First-principles data

We ran DFT-PBEsol on SrInGa (P3m1) and found that its Θ$_{D}$ (elastic) is 192.6 K.
When PbGaIO$_{6}$ (P312, trigonal) is calculated with DFT-PBEsol, the Θ$_{D}$ (elastic) is 359.7 K.
We ran DFT-r2SCAN on Ga$_{4}$ScLuS$_{8}$ (C2/m, monoclinic) and found that its Θ$_{D}$ (elastic) is 303.5 K.
We ran DFT-HSE06 on FeVNb (Imma, orthorhombic) and found that its Θ$_{D}$ (elastic) is 434.8 K.